monoclinic ZrO2 (P21/c), C on O's site next to Sr on Zr's site, in its lowest form at each charge by r2SCAN (remark: not checked against measurements) -> lowest principal value of the elastic dipole (positive if it expands the crystal) (charge +2, Fermi level at the valence band top) 9.9 eV, middle principal value of the elastic dipole (positive if it expands the crystal) (charge +2, Fermi level at the valence band top) 21.5 eV, highest principal value of the elastic dipole (positive if it expands the crystal) (charge +2, Fermi level at the valence band top) 24.5 eV